First-principles data

Q: What does r2SCAN with a full core hole give for an O atom (neighbours In at 2.05 Å (which has 5 O), In at 2.06 Å (4 O), In at 2.17 Å (5 O); 3.0 Å from the defect) at an O vacancy (charge +2; the missing O was bonded to 2 In, 1 Ga and 1 Zn; nearest metals In at 2.4 Å, In at 2.5 Å, Zn at 2.5 Å, Ga at 2.9 Å and Ga at 3.4 Å) in amorphous InGaZnO₄ quenched at 3 K/ps (broadening of 1 eV, energy axis shifted so the ZnO peak matches experiment) (remark: not checked against measurements; a learned potential made the glass)?
A: The maximum cross-section σ_max of the 1st of 2 O K-edge absorption peaks is 1.06 Mb and the σ_peak (O K-edge, 2nd of 2 peaks) is 0.80 Mb.